Compound & Functional & Remark & Result \\
\hline
Ge(110)/cubic La$_{2}$O$_{3}$(110) junction & r2SCAN+rVV10 & - & ideal work of separation 1.41 J m-2; d$_{min}$ (film–substrate) 1.84 Å; interface dipole Δ 2.35 eV \\
Fm-3m KCl(100) on F-43m GaAs(110) & r2SCAN+rVV10 & - & ideal work of separation 0.213 J m-2; d$_{min}$ (film–substrate) 2.43 Å; interface dipole Δ -0.991 eV \\
R-3m RbLuO2(0001) on I41/amd YPO4(110), fit 2 & r2SCAN+rVV10 & - & ideal work of separation 0.229 J m-2; d$_{min}$ (film–substrate) 3.07 Å; interface dipole Δ -1.21 eV \\
W(110)–B$_{2}$O$_{3}$(01$\bar{1}$1) interface & r2SCAN+rVV10 & this method failed a lab check: a work of adhesion's change between two substrates & ideal work of separation 0.750 J m-2; work of adhesion W$_{ad}$ (at most 2γ_metal) 0.750 J m-2; Young contact angle θ$_{Y}$ 144 deg \\
LaS(100)/MgO(100) junction, lattice match 2 & r2SCAN+rVV10 & this method failed a lab check: work of separation & ideal work of separation 0.574 J m-2 \\
Pt(110)/LaZn(110) junction, lattice match 3 & r2SCAN+rVV10 & - & ideal work of separation 4.76 J m-2; d$_{min}$ (film–substrate) 2.47 Å; contact potential difference Φ(film) − Φ(substrate) 2.37 eV \\
Fd-3m LaPt2(110) on Fm-3m Au(110), fit 4 & r2SCAN+rVV10 & - & ideal work of separation 2.84 J m-2; d$_{min}$ (film–substrate) 2.68 Å; contact potential difference Φ(film) − Φ(substrate) -2.26 eV \\
Ti$_{2}$AlN(0001)/Ge(111) junction & r2SCAN+rVV10 & this method failed a lab check: work of separation & ideal work of separation 3.29 J m-2 \\
PdTe$_{2}$(0001)/InPS$_{4}$(100) junction & r2SCAN+rVV10 & this method failed a lab check: work of separation & ideal work of separation 0.216 J m-2 \\
Pt(100)/BiOBr(001) junction, lattice match 2 & r2SCAN+rVV10 & this method failed a lab check: work of separation & ideal work of separation 0.588 J m-2 \\
Bi$_{2}$O$_{3}$(10$\bar{1}$)/AgCl(100) junction & r2SCAN+rVV10 & - & ideal work of separation 0.457 J m-2; d$_{min}$ (film–substrate) 2.21 Å; interface dipole Δ -0.190 eV \\
Li(110)/CaAg(001) junction & r2SCAN+rVV10 & - & ideal work of separation 1.20 J m-2; d$_{min}$ (film–substrate) 2.72 Å; contact potential difference Φ(film) − Φ(substrate) 0.142 eV \\
La$_{2}$Hf$_{2}$O$_{7}$(110)/Ba$_{2}$ZnSb$_{2}$(110) junction, lattice match 2 & r2SCAN+rVV10 & - & ideal work of separation 0.518 J m-2; d$_{min}$ (film–substrate) 2.38 Å; interface dipole Δ -0.0136 eV \\
Ni$_{3}$S$_{2}$(10$\bar{1}$1)/CaP(10$\bar{1}$0) junction & r2SCAN+rVV10 & this method failed a lab check: work of separation & ideal work of separation 1.58 J m-2 \\
Y(0001)–CaF$_{2}$(110) interface & r2SCAN+rVV10 & this method failed a lab check: a work of adhesion's change between two substrates & ideal work of separation 0.850 J m-2; work of adhesion W$_{ad}$ (at most 2γ_metal) 0.854 J m-2; Young contact angle θ$_{Y}$ 107 deg \\
Pt(110)/TlCl(110) junction, lattice match 2 & r2SCAN+rVV10 & this method failed a lab check: work of separation & ideal work of separation 1.47 J m-2 \\